{"compound": "AlB5N4P2", "space_group": "Cm", "method": "DFT (LDA)", "mean electron effective mass [electron masses]": 0.96}
{"compound": "Ga5Al3Se8", "space_group": "#156", "system": "-1% biaxial strain in the (0001) plane", "method": "r2SCAN+rVV10", "mean electron effective mass [electron masses]": 0.58}
{"compound": "Janus SnSSe", "method": "DFT (LDA)", "mean electron effective mass [electron masses]": 0.28}
{"compound": "NiPS3", "space_group": "#12", "system": "+1% biaxial strain in the (001) plane", "method": "rev-vdW-DF2", "remark": "doubtful", "mean electron effective mass [electron masses]": 1.24}
{"compound": "TaNbN2", "space_group": "#5", "system": "-2.4% uniaxial strain along [100]", "method": "DFT (LDA)", "remark": "doubtful", "mean electron effective mass [electron masses]": 0.47}
{"compound": "Pb4MgSe3Te2", "space_group": "R3m", "method": "DFT-PBE", "mean electron effective mass [electron masses]": 0.21}
{"compound": "ZrPtS2Se2", "system": "atomically thin sheet", "method": "DFT (LDA)", "mean electron effective mass [electron masses]": 0.41}
{"compound": "MoO2Br2", "space_group": "Cc", "system": "+1.5% shear strain between [001] and [010]", "method": "DFT (LDA)", "mean electron effective mass [electron masses]": 0.59}
{"compound": "Mg2CdO3", "space_group": "#12", "system": "+0.75% biaxial strain in the (100) plane", "method": "DFT-PBEsol", "mean electron effective mass [electron masses]": 0.26}
{"compound": "Ruddlesden-Popper Sr2ZrO4", "space_group": "I4/mmm", "system": "-2.4% uniaxial strain along [001], other dimensions held", "method": "DFT-PBEsol", "remark": "doubtful", "mean electron effective mass [electron masses]": 0.51}
{"compound": "Li3SbO4", "space_group": "#139", "method": "DFT-r2SCAN", "mean electron effective mass [electron masses]": 0.62}
{"compound": "c-ZrO2", "method": "AM05", "mean electron effective mass [electron masses]": 0.76}